At the DFT (LDA) level, a Sn atom occupying a Ti lattice site (Sn<sub>Ti</sub>) (next to 4 C and 2 N) in HfTi<sub>3</sub>C<sub>2</sub>N<sub>2</sub> (space group P4/mmm) (on 1 of 12 sublattice sites) shows a DOS within ~0.4 eV of E<sub>F</sub> of 0.303 states/eV per atom. According to MEAM (force field), MnCo4Ni2 (space group Cm) has a V/N of 11.1 Å^3/atom. According to DSH, ZrS<sub>3</sub> (space group P2<sub>1</sub>/m) has a calculated largest E<sub>g</sub> near the Fermi energy of 2.263 eV and a calculated HOMO-LUMO energy gap ΔE<sub>HL</sub> of 2.263 eV. Experimentally, it has an optical gap of 2.17 eV (monoclinic, single crystal, optical transmission). At the r2SCAN+rVV10 level, a (010) slab of Ca<sub>2</sub>AlGeAs (space group P2<sub>1</sub>/m) (8.5 Å thick film) shows a calculated direct gap E<sub>g</sub>,dir of 0.613 eV. At the MACE-MPA-0 (machine-learned potential) level, Bi substituting for Hg (site 2 of 3) in Hg3Zn2Se5 (space group Cm) (1 in 9) shows a ΔE<sub>sub</sub> of 0.56 eV. According to DFT (r2SCAN), a Zn atom occupying a Na lattice site (Zn<sub>Na</sub>) (site 1 of 2) in weberite-type Na<sub>2</sub>Te<sub>2</sub>O<sub>7</sub> (on 1 of 8 sublattice sites) has a lattice constant a of 7.278 Å, a b-axis length of 10.26 Å, a c-axis lattice parameter of 7.303 Å, an average distance from the dopant site to its 8 nearest neighbors of 2.422 Å and a relative change in mean atomic volume of -0.388 %. According to DFT-PBEsol, a (10-11)-oriented film of SrZn<sub>2</sub> (approx. thickness 14 Å, Eu instead of the outermost Sr) has an average nearest-neighbor distance of 2.755 Å, a thickness between the outermost atoms of 11.42 Å and a substituent–host NN distance in the slab of 3.061 Å. According to GLLB-SC, As<sub>2</sub>S<sub>2</sub>Se (space group P2<sub>1</sub>/c) has a calculated energy band gap of 2.13 eV. Experimentally, As2S2Se (amorphous) has an optical gap of 2.1 eV. According to HISS, In<sub>2</sub>Ga<sub>3</sub>AlSb<sub>6</sub> (space group P-4m2) has a calculated largest E<sub>g</sub> near the Fermi energy of 1.063 eV and a calculated HOMO-LUMO energy gap ΔE<sub>HL</sub> of 1.063 eV. According to DFT (r2SCAN), the (10-10) surface of Pd5Zn (space group P-62m) (12.3 Å film) has a DOS within ~0.2 eV of E<sub>F</sub> of 1.513 states/eV per atom. According to DFT-PBEsol, a (100) slab of Hf<sub>3</sub>Al<sub>2</sub> (space group P4<sub>2</sub>/mnm) (7.5 Å thick film) has a work function Φ of 3.84 eV. According to DFT (r2SCAN), a (110) slab of chalcopyrite-ordered In<sub>0.5</sub>Ga<sub>0.5</sub>As (8.3 Å thick film) has an ionization potential (IP) of 5.18 eV. According to DFT-PBEsol, SrCaMg4Pt2 (space group Pm) has a calculated energy band gap of 0.00 eV. At the DFT (LDA) level, the (110) surface of CaSc4Ni5 (space group P4/mmm) (4.5 Å film) shows a DOS within ~0.2 eV of E<sub>F</sub> of 0.791 states/eV per atom. According to HSE06+D3, a sheet of VTe2H (space group R3m) (3 layers) has an electron affinity of 3.84 eV. According to PBEsol+D3, a Sb atom occupying a Te lattice site (Sb<sub>Te</sub>) in Cd<sub>3</sub>HgSe<sub>2</sub>Te<sub>2</sub> (space group Cmm2) (on 1 of 8 sublattice sites) (remark: doubtful: it includes the strain energy of another functional's geometry) has a ΔE<sub>sub</sub> of 1.32 eV.